First-principles data

Task: estimate the r2SCAN+U result for PbMnO(BO3) [Pnma].
Answer: total magnetic moment per atom 0.57 μ_B/atom

Task: estimate the r2SCAN+rVV10 result for PdC6N4H8Cl2 [#2].
Answer: number of electrons in occupied 1s states per H atom 0.6, hydrogen 1s band centre (filled states only, valence band top at zero) -7.24 eV, number of electrons in occupied 3p states per Cl atom 5.5 and chlorine 3p band centre (filled states only, valence band top at zero) -2.10 eV

Q: What does r²SCAN give for TiPt5Sb [P4/mmm]?
A: The B0 is 199 GPa.

Q: What does r²SCAN give for YAcCo4B4 [#123]?
A: The average Y Bader charge is 1.79 e, the average Ac Bader charge is 1.59 e, the average Co Bader charge is -0.19 e and the average B Bader charge is -0.65 e.

Q: What does r²SCAN give for K4Pa3NpN8 [R-3m]?
A: The Np spin moment magnitude (with SOC) is 1.76 Bohr magnetons and the total ms (with SOC) is 1.85 μB per formula unit.

Q: What does HSE06 give for Mg3FeO4 [Fmmm]?
A: The largest unsigned sphere-projected magnetic moment among iron sites is 3.44 Bohr magnetons.

Task: estimate the HSE06 result for Ra2ZnAs2 [#72].
Answer: theoretical band gap 1.24 eV

Task: estimate the r2SCAN+U result for Cs2AgPuBr6 [#12].
Answer: Pu spin moment magnitude (with SOC) 4.63 Bohr magnetons and total ms (with SOC) 4.86 μB per formula unit